- aluminum nitride, O-Zr pair (O_N–Zr_Al), charge +1, spin 1/2, about Cs symmetry, nucleus: Al with 4 N at 1.88 to 1.90 Å, 3.28 Å from the atom with the most spin, mean of 2 alike: PBEsol on HSE06 geometries quadrupole coupling eQVzz/h of ²⁷Al -1.19 MHz, net spin on the atom (in its Voronoi cell) 0.009 electrons
- SiH4 adsorbed on Ru(10-15) precovered with 5.9 Si per nm², 1.35 nm² cell: rev-vdW-DF2 (remark: it may split as it lands) shortest bond from adsorbate Si to surface Ru 2.43 Å, shortest bond from adsorbate H to surface Ru 1.68 Å, longest Si-H bond length within the adsorbate 1.87 Å
- cubic Y2O3 (Ia-3), Ni on Y's site, charge -2, spin 1/2, on the Y site with 6 O at a mean 2.28 Å, about C1 symmetry, nucleus: O with 1 Ni at 2.01 Å and 3 Y at 2.21 to 2.31 Å, 2.01 Å from the atom with the most spin: HSE06 hybrid DFT isotropic ¹⁷O hyperfine coupling a -0.37 MHz, axial ¹⁷O hyperfine coupling b (A∥ = a + 2b) -3.15 MHz, quadrupole coupling eQVzz/h of ¹⁷O -2.83 MHz, field-gradient asymmetry η 0.43, net spin on the atom (in its Voronoi cell) 0.009 electrons, net p spin on the atom (in its PAW sphere) 0.006 electrons
- reaction TiO(CH₃CH(CH₃)O)2* → TiO(CH₃CH(CH₃)O)* + CH₃CH(CH₃)O* on N/Ti-terminated TiN(100): RPBE//rev-vdW-DF2 activation barrier from the adsorbed reactant 2.05 eV